First-principles data

InGaZnO₄ (amorphous, low density, 4.75 g/cm³), Zn atom (bonded to 4 O; 2.04 Å from the defect) at an O vacancy holding one H (charge +1; as H on metal; the missing O was bonded to 2 Ga and 1 Zn; nearest metals Zn at 2.0 Å, Ga at 2.5 Å, Ga at 3.3 Å, In at 3.6 Å and In at 3.7 Å); HSE06 on r2SCAN geometries (remark: such values missed their lab check; a learned potential made the glass; includes a lasting rearrangement of the glass); nuclear quadrupole coupling constant C_Q of ⁶⁷Zn: -33.4 MHz